Computed values

Crystal	Symmetry	Method	Result
Ta2Re2Co3 intermetallic	P6/mmm, hexagonal	r2SCAN meta-GGA	decomposition energy ΔEd (compound minus competing phases) 200 meV per atom; DOS at the Fermi level 0.78 per eV per atom
ytterbium silver arsenide YbAgAs	P-62m, hexagonal	r2SCAN meta-GGA	decomposition energy ΔEd (compound minus competing phases) 30 meV per atom
BCTa2	Pmmn, orthorhombic	r2SCAN meta-GGA	decomposition energy ΔEd (compound minus competing phases) 3 meV per atom
bismuth manganese oxide BiMnO3	C2/c, monoclinic	r2SCAN+U	decomposition energy ΔEd (compound minus competing phases) 22 meV per atom
Fe3Pt intermetallic	R-3m, rhombohedral	r2SCAN meta-GGA	decomposition energy ΔEd (compound minus competing phases) 60 meV per atom
CaMgSi	Pnma	r2SCAN meta-GGA	decomposition energy ΔEd (compound minus competing phases) 141 meV per atom
CrF3O3W	P1, triclinic	r2SCAN+U	decomposition energy ΔEd (compound minus competing phases) 109 meV per atom
Be2C2SSc2	R-3m, rhombohedral	r2SCAN meta-GGA	decomposition energy ΔEd (compound minus competing phases) 33 meV per atom
sodium lithium oxide Na5LiO3	Cm, monoclinic	DFT (PBE)	decomposition energy ΔEd (compound minus competing phases) 39 meV per atom
RbCu3O2	C2/c	r2SCAN meta-GGA	decomposition energy ΔEd (compound minus competing phases) 29 meV per atom
AsCu2FO4	C2/c, monoclinic	r2SCAN meta-GGA	decomposition energy ΔEd (compound minus competing phases) 22 meV per atom
lutetium magnesium vanadium oxide LuMgV2O6	P1, triclinic	r2SCAN+U	decomposition energy ΔEd (compound minus competing phases) 76 meV per atom
potassium copper manganese selenide KCuMn3Se4	Cmme, orthorhombic	r2SCAN meta-GGA	decomposition energy ΔEd (compound minus competing phases) 25 meV per atom
Br4O2Rb6	C2/c, monoclinic	r2SCAN+rVV10	decomposition energy ΔEd (compound minus competing phases) 14 meV per atom
NaFeO2	I-42d	r2SCAN+U+rVV10	decomposition energy ΔEd (compound minus competing phases) 38 meV per atom
Li3Mg3Cu	R3m	r2SCAN meta-GGA	decomposition energy ΔEd (compound minus competing phases) 44 meV per atom; DOS at the Fermi level 0.39 per eV per atom
Cl3CrSV	C2/c, monoclinic	r2SCAN+U+rVV10	decomposition energy ΔEd (compound minus competing phases) 140 meV per atom
MnRhIr2Si2	Pm	r2SCAN meta-GGA	decomposition energy ΔEd (compound minus competing phases) 28 meV per atom; DOS at the Fermi level 0.41 per eV per atom
Br2GeI4Pt	P1, triclinic	rev-vdW-DF2	decomposition energy ΔEd (compound minus competing phases) 44 meV per atom
Cl2S9Zr5	C2/m, monoclinic	r2SCAN+rVV10	decomposition energy ΔEd (compound minus competing phases) 40 meV per atom
C2NaO6Y	I222, orthorhombic	r2SCAN meta-GGA	decomposition energy ΔEd (compound minus competing phases) 37 meV per atom
Au3I7Mo3Se7	R3, rhombohedral	r2SCAN meta-GGA	decomposition energy ΔEd (compound minus competing phases) 56 meV per atom
BaBiS2Te	Pm, monoclinic	r2SCAN+rVV10	decomposition energy ΔEd (compound minus competing phases) 60 meV per atom
thorium iron silicide ThFeSi	I4_1md, tetragonal	r2SCAN meta-GGA	decomposition energy ΔEd (compound minus competing phases) 65 meV per atom; DOS at the Fermi level 0.58 per eV per atom
YMg3 intermetallic	Pm-3m, cubic	DFT (PBE)	decomposition energy ΔEd (compound minus competing phases) 16 meV per atom
rubidium iron telluride RbFeTe2	F222, orthorhombic	r2SCAN+rVV10	decomposition energy ΔEd (compound minus competing phases) 31 meV per atom
Pt2AgAu intermetallic	R-3m, rhombohedral	r2SCAN+rVV10	decomposition energy ΔEd (compound minus competing phases) 20 meV per atom; DOS at the Fermi level 0.41 per eV per atom
CsNaAg2Te2	P-6m2	r2SCAN+rVV10	decomposition energy ΔEd (compound minus competing phases) 45 meV per atom
cesium sodium manganese arsenide CsNaMn2As2	P4mm, tetragonal	r2SCAN+rVV10	decomposition energy ΔEd (compound minus competing phases) 31 meV per atom
S3O4Cl4	P1	rev-vdW-DF2	decomposition energy ΔEd (compound minus competing phases) 97 meV per atom
bismuth iron oxide BiFeO3	Cm, monoclinic	r2SCAN meta-GGA	decomposition energy ΔEd (compound minus competing phases) 4 meV per atom
Y2ScPt3	Immm	r2SCAN meta-GGA	decomposition energy ΔEd (compound minus competing phases) 5 meV per atom; DOS at the Fermi level 0.57 per eV per atom